With PBE0-D3(BJ)/SMD//B3LYP-D4, we obtain for the aqueous reaction H2O + H16GeSi9 (SMILES [SiH2]1[SiH]2[SiH2][SiH]3[SiH2][SiH]1[SiH2][SiH]([SiH2]2)[GeH2]3) → H18GeOSi9 (SMILES [OH][GeH2][SiH]1[SiH2][SiH]2[SiH2][SiH2][SiH2][SiH]([SiH2]2)[SiH2]1) (undissociated molecules at 1 mol/L in pure water, no explicit solvent) (remark: checked against only a few measurements) a Gibbs energy of reaction at 25 °C of 55.9 kJ/mol.

With DFT-HSE06, we obtain for W on In's site next to a vacancy of Ga in InGaZnO4 (P2/m) (Ga and Zn ordered in rows, charge -1, spin 1/2, on the In site with 6 O at a mean 2.19 Å, about C1 symmetry, nucleus: Zn with 4 O at 1.96 to 2.01 Å, 3.62 Å from the atom with the most spin) (remark: sensitive to the k-mesh; the isotropic part lacks core polarization) an isotropic ⁶⁷Zn hyperfine coupling a of 5.13 MHz and an axial ⁶⁷Zn hyperfine coupling b (A∥ = a + 2b) of 0.28 MHz.

Calculations on HCl attack on a Sn(OH)$_{2}$F-OSn(OH)$_{3}$ cluster representing SnO$_{2}$ with Sn–O bond rupture in aqueous medium (3 further explicit waters, etchant at 1 mol/L, its parts already together, a path on which the metal first binds the new group) with B3LYP-D4/C-PCM (remark: this method missed its lab check; the metal has fewer neighbors than in many solids, so may react far more easily than its film; the metal may hold too few waters; ωB97M-V's barriers on metals are below measured ones; forms with a further bridge, which can be much lower, were left out) yield a Gibbs energy rise at 25 °C (between the two points that set ωB97M-V's barrier) of 49.4 kJ/mol.

Calculations on a Si–vacancy defect pair ($\mathrm{Si_{B}}$–$\mathrm{v_{N}}$) in cubic BN (F-43m) (in its lowest form at each charge) with DFT-r2SCAN (remark: not checked against measurements) yield a lowest principal value of the elastic dipole (positive if it expands the crystal) (charge +1, Fermi level at the valence band top) of -6.7 eV, a middle principal value of the elastic dipole (positive if it expands the crystal) (charge +1, Fermi level at the valence band top) of 15.1 eV and a highest principal value of the elastic dipole (positive if it expands the crystal) (charge +1, Fermi level at the valence band top) of 19.5 eV.

With r²SCAN+rVV10//rev-vdW-DF2, we obtain for the decomposition of (CH$_{3}$)$_{3}$CNH$_{2}$* to CH$_{3}$C(CH$_{2}$)(CH$_{3}$)NH$_{2}$* + H* on the (0001) surface of ruthenium precovered with ethylbenzene at 1.3 molecules per square nanometer (1.59 nm² cell, PhEt: ethylbenzene) (remark: the same calculation in rev-vdW-DF2 missed its lab check on clean surfaces' barriers; any barrier to entering the layer is left out) an energy of the transition state relative to the gas-phase reactant of -0.70 eV.

With LAK on r²SCAN geometries, we obtain for an O atom (bonded to 1 In and 2 Ga at 1.87 to 2.19 Å) in In-Ga-Zn oxide (amorphous, 1:2:1 metal atomic ratio) (defect-free, quenched sample 5) (remark: such values missed their lab check; a learned potential made the glass) a quadrupole coupling C_Q of ¹⁷O of 5.37 MHz.

Calculations on the clean TiC(100) surface with an adsorbed Bi_6 cluster (unreacted with the surface) with DFT-PBEsol (remark: the same calculation in r2SCAN+rVV10 missed its lab check; a larger cell may hold a lower, longer shape) yield an energy of the heaped or upright form less the flat-lying form of 0.91 eV.

Calculations on InAs (F-43m) with Ca on 6.25% of the In sites (1.1×10²¹ cm⁻³) (periodic array of neutral dopants, at the undoped r2SCAN+rVV10 lattice, no spin-orbit coupling) with TASK on r²SCAN geometries (remark: not checked against measurements) yield a dopant scattering potential for holes (rms matrix element times cell volume, between states 0.73 Å⁻¹ apart and 0.26 eV from the band edge) of 33 eV Å³.